Al(dmap)(CH3) adsorbed on Al/Cu-terminated θ-CuAl2(101), dmap: 1-dimethylamino-2-propoxide by rev-vdW-DF2 → C-O bond length within the adsorbate 1.45 Å, Al-N bond length within the adsorbate 2.10 Å, longest C-N bond length within the adsorbate 1.49 Å